Calculations on ReMo3Se8 (space group Imm2) with GFN1-xTB (tight binding) (remark: doubtful: it relaxed to a cell whose proportions differ from the given one's by over 8%) yield a density of states within about 0.4 eV of the Fermi level of 0.258 states/eV per atom.
Calculations on Li2AuGe (space group F-43m, #216) (lattice fixed to that of Li2AuSn) with r2SCAN yield a density of states within about 0.2 eV of the Fermi level of 0.282 states/eV per atom and a mean Fermi velocity of 9.080 10⁵ m/s.
With GFN1-xTB (tight binding), we obtain for SiC (space group P3m1, #156) a shear modulus (Hill average) of 135.3 GPa, a Young's modulus (Hill average) of 332.5 GPa, an energy relative to the P63mc structure of 2.55 meV/atom, a Poisson's ratio (Hill average) of 0.228 and a Vickers hardness (empirical estimate) of 20.44 GPa. As measured, SiC (6H, P63mc) has a Young's modulus of 450 GPa (approximate value). As measured, SiC (phase not stated) has a hardness of 24.52 GPa. As measured, SiC (α (mainly 6H), P63mc) has a shear modulus of 195 GPa (ceramic, hot-pressed, Al-based sintering aid, ultrasonic wave speeds). As measured, SiC (α, P63mc) has a Poisson's ratio of 0.16 (ceramic, 1% voids, 3.177 g/cm3).
Calculations on WMoSe4 (space group P-6m2) with PBE+D3(BJ) yield a mean electron mass of 0.49 electron masses.
Calculations on TiWO4 (space group Cmmm) with PET-MAD-S 1.6 (machine-learned potential) yield a volume of 10.8 Å³ per atom.
Calculations on Ge3Si3N8 (space group P-6, #174) (under 10 GPa pressure) with PBE yield a volume of 11.2 Å³ per atom.
Calculations on AgNiCrF6 (space group C2/c, #15) with PBE+U yield a volume of 15.4 Å³ per atom.
With PBEsol, we obtain for TiBiLa2O6 (space group R3, #146) a density of 6.672 g/cm³, a mean distance to the nearest neighbour of 2.105 Å, a lattice constant a of 5.934 Å, a lattice constant c of 15.44 Å and a mean distance from the La site to its 6 nearest neighbours of 2.421 Å.